(111)-oriented CoSi2 with a bare surface ending in the atomic planes Si, Co, Si, O atom (bonded to C, and to Si of the surface) of intact adsorbed HCOOH, surface coverage 0.91 nm⁻²
functional: r2SCAN+rVV10
remark: at best metastable, as a reacted form is lower
r(O-C): 1.25 angstrom
oxygen–silicon bond distance to the surface: 1.84 angstrom
z − z(top heavy atom of the adsorbate-free surface): 1.7 angstrom